Q: What does transition-state theory on rev-vdW-DF2//r²SCAN+rVV10 (no better than guessing on published processes) give for the initial uptake of bis(acetylacetonato)dicarbonylruthenium with no inhibitor on clean Ru(0001) vs. amorphous Ta2O5 with 4.7 OH/nm² (precursor at 10 Pa) (remark: this method missed its lab check on sticking probabilities; first steps on ideal surfaces, not a film's selectivity; one patch of a glass that a learned potential made; the slab has a lower form; this approach missed its lab check on selectivity; uptake on Ru(0001) may be too high; uptake on Ta2O5 may be too low)?
A: The log10 of the uptake rate ratio of Ru(0001) to Ta2O5 at 150 °C is 7.7, the log10 of the uptake rate ratio of Ru(0001) to Ta2O5 at 250 °C is 7.8 and the log10 of the uptake rate ratio of Ru(0001) to Ta2O5 at 350 °C is 7.8.